{"formula": "orthorhombic SrCaCdP2", "sg": "No. 36", "xc": "HSE06 hybrid DFT", "theoretical band gap [eV]": 1.75}
{"formula": "monoclinic NaYbMnS3", "sg": "No. 11", "xc": "HSE06 hybrid DFT", "theoretical band gap [eV]": 0.51}
{"formula": "tetragonal Mg4MnSe5", "sg": "No. 82", "xc": "HSE06 hybrid DFT", "theoretical band gap [eV]": 3.35}
{"formula": "cubic GaAlGe", "sg": "No. 216", "xc": "HSE06 hybrid DFT", "theoretical band gap [eV]": 0.00}
{"formula": "AgInGa4Te8", "sg": "C2", "xc": "HSE06 hybrid DFT", "theoretical band gap [eV]": 0.94}
{"formula": "monoclinic Y2SnTe4", "sg": "No. 12", "xc": "HSE06 hybrid DFT", "theoretical band gap [eV]": 0.87}
{"formula": "LiLa4CoO8", "sg": "Cmmm", "xc": "HSE06 hybrid DFT", "theoretical band gap [eV]": 3.40}
{"formula": "rhombohedral Ag6InF12", "sg": "No. 148", "xc": "HSE06 hybrid DFT", "theoretical band gap [eV]": 0.33}
{"formula": "orthorhombic MgRh6Ga5", "sg": "No. 71", "xc": "r2SCAN meta-GGA", "theoretical band gap [eV]": 0.00}
{"formula": "monoclinic Na2HTeSO5F3", "sg": "No. 14", "xc": "r2SCAN meta-GGA", "theoretical band gap [eV]": 4.53}
{"formula": "monoclinic Cs2UI4F2", "sg": "No. 12", "xc": "HSE06 hybrid DFT", "theoretical band gap [eV]": 3.38}
{"formula": "trigonal GaCmTeO6", "sg": "No. 163", "xc": "HSE06 hybrid DFT", "theoretical band gap [eV]": 4.57}